Simulation summary

Within rev-vdW-DF2, an ordered monolayer of the phosphonic acid C12H27O3P (R-PO(OH)2 → RPO3H* + H*, R = dodecyl, H* on a surface anion) on bare rutile SnO2(110) (areal density 4.66 nm⁻², 2-molecule supercell) (remark: this kind of calculation missed its lab check; sensitive to the slab's thickness; such tilts were far too large; not every molecule is bonded to the surface) is found to have a mean tilt of the tails from the surface normal of 37 degrees.
Within rev-vdW-DF2, an ordered monolayer of the carboxylic acid C13H23F3O2 (R-COOH → RCOO* + ½ H2, R = 12,12,12-trifluorododecyl) on bare NiAl(110) (3.46 molecules per nm², 2 per cell) (remark: this kind of calculation missed its lab check; such tilts were far too large) is found to have a mean tilt of the tails from the surface normal of 51 degrees.
Within rev-vdW-DF2, an ordered monolayer of the aminosilane C10H16F9NSi (O-H* + R-SiMe2(NMe2) → O-SiMe2R* + HNMe2, R = 1H,1H,2H,2H-perfluorohexyl) on hydroxylated α-Al2O3(0001), with 15.3 bridging OH per nm² (2.04 molecules per nm², 2 per cell) (remark: this kind of calculation missed its lab check; such tilts were far too large) is found to have a mean tilt of the tails from the surface normal of 38 degrees.
An ordered monolayer of the thiol C11H22S (R-SH → RS* + ½ H2, R = undec-10-enyl) on bare Ta(110) (5.21 molecules per nm², 2 per cell) was studied in rev-vdW-DF2 (remark: this kind of calculation missed its lab check; such tilts were far too large), where its mean tilt of the tails from the surface normal equals 29.5 degrees.